Calculated properties

In₂LaPd (space group Cmcm) | MACE-MPA-0 (machine-learned potential) | highest zone-centre vibration of the computed cell: 140.6 cm⁻¹
AsSbSe₃ (space group C2/m) | rVV10 | highest zone-centre vibration of the computed cell: 212.5 cm⁻¹
Br₄Cl₂CsLiSn (space group C2) | HSE | highest zone-centre vibration of the computed cell: 290.5 cm⁻¹ | energy of mixing from CsLiSnCl6 and CsLiSnBr6 in the P312 structure: 0.027 meV/atom
Au2HgSiSe4 (space group I-42m) | BEEF-vdW | highest zone-centre vibration of the computed cell: 355.1 cm⁻¹
BaBiCs (space group P4/nmm) | optB88-vdW | highest zone-centre vibration of the computed cell: 106.7 cm⁻¹
Cs2RbBi3Te2SSe3 (space group P1) | r²SCAN | highest zone-centre vibration of the computed cell: 207.6 cm⁻¹ | energy of mixing from Cs3Bi3Te2SSe3 and Rb3Bi3Te2SSe3 in the Cm structure: 2.675 meV/atom
AuCd₃Pt₂ (space group P4/mmm) | PET-OMat-S (machine-learned potential) | highest zone-centre vibration of the computed cell: 163.4 cm⁻¹
GaAlIn2N4 (space group Pc) | GGA-PBEsol | highest zone-centre vibration of the computed cell: 690.3 cm⁻¹ | energy of mixing from GaAl3N4 and GaIn3N4 in the Pmn21 structure: 4.262 meV/atom
ordered SrSe₀.₅S₀.₅ (space group P4/mmm) | GGA-PBEsol | highest zone-centre vibration of the computed cell: 184.3 cm⁻¹ | energy of mixing from SrS and SrSe in the Fm-3m structure: 14.23 meV/atom
Al3InS6 (space group Cm) | HSE | highest zone-centre vibration of the computed cell: 524.3 cm⁻¹ | energy of mixing from In2S3 and Al2S3 in the I41md structure: -1.383 meV/atom
AlAs₃Ga₄NP (space group Cm) | GGA-PBEsol | highest zone-centre vibration of the computed cell: 564.8 cm⁻¹ | energy of mixing from Ga5NPAs3 and Al5NPAs3 in the Cm structure: 29.05 meV/atom
BClSe (space group Amm2) | r²SCAN+D3(BJ) | highest zone-centre vibration of the computed cell: 1024 cm⁻¹
tetragonal FLaO | r²SCAN | highest zone-centre vibration of the computed cell: 536.9 cm⁻¹
AgGaSe₂ (space group C2) | SevenNet-0 (machine-learned potential) | highest zone-centre vibration of the computed cell: 223.3 cm⁻¹
AuO₂Rb (space group Cmcm) | SevenNet-l3i5 (machine-learned potential) | highest zone-centre vibration of the computed cell: 571.6 cm⁻¹
CoGa₂Ru (space group C2/m) | SevenNet-l3i5 (machine-learned potential) | highest zone-centre vibration of the computed cell: 263.1 cm⁻¹
BaCa₂O₅Si (space group P4̄2m) | GGA-PBEsol | highest zone-centre vibration of the computed cell: 898.5 cm⁻¹
AsMgP₇Sr₄ (space group Cm) | r²SCAN | highest zone-centre vibration of the computed cell: 481.0 cm⁻¹ | energy of mixing from Sr5AsP7 and Mg5AsP7 in the Cm structure: 4.595 meV/atom
AgGaTe₂ (space group P1) | PET-MAD-S 1.6 (machine-learned potential) | highest zone-centre vibration of the computed cell: 239.4 cm⁻¹
Hg₃STe₂ (space group Cmc2₁) | optPBE-vdW | highest zone-centre vibration of the computed cell: 229.4 cm⁻¹
BaHfSb₂ (space group C2/m) | SevenNet-l3i5 (machine-learned potential) | highest zone-centre vibration of the computed cell: 124.7 cm⁻¹
BGe2P (space group I-42d) | HSE | highest zone-centre vibration of the computed cell: 686.7 cm⁻¹
BrClIRb (space group R3m) | GGA-PBEsol | highest zone-centre vibration of the computed cell: 236.8 cm⁻¹ | energy of mixing from RbIBr2 and RbICl2 in the R-3m structure: 3.670 meV/atom
CSn₂ (space group I4̄m2) | PET-MAD-S 1.6 (machine-learned potential) | highest zone-centre vibration of the computed cell: 636.3 cm⁻¹
KNaC2N2 (space group Pmc21) | MACE-MPA-0 (machine-learned potential) (remark: doubtful: it relaxed to a cell whose proportions differ from the given one's by over 8%) | highest zone-centre vibration of the computed cell: 2155 cm⁻¹
PtS₆Se₂ (space group C2/m) | rVV10 | highest zone-centre vibration of the computed cell: 314.6 cm⁻¹
CsF₃Nb (space group Pm3̄m) | PBEsol+D3(BJ)-ATM (remark: doubtful: the cells may be in different spin or electronic states, so their differences needn't come from the stated change) | highest zone-centre vibration of the computed cell: 457.0 cm⁻¹
AgNb₂ (space group C2/m) | MACE-MPA-0 (machine-learned potential) | highest zone-centre vibration of the computed cell: 200.5 cm⁻¹
BeSe₂Zn (space group I4̄2d) | PET-MAD-S 1.6 (machine-learned potential) | highest zone-centre vibration of the computed cell: 515.5 cm⁻¹
BeSe (space group P4₂/mnm) | PET-OMAD-S (machine-learned potential) | highest zone-centre vibration of the computed cell: 573.5 cm⁻¹
1T-HfSe2 (space group P-3m1) | rVV10 | highest zone-centre vibration of the computed cell: 206.3 cm⁻¹
ordered CsIn₀.₅Ga₀.₅Se₂ (space group C2) | DFT-LDA | highest zone-centre vibration of the computed cell: 265.2 cm⁻¹ | energy of mixing from CsGaSe2 and CsInSe2 in the C2/c structure: 4.524 meV/atom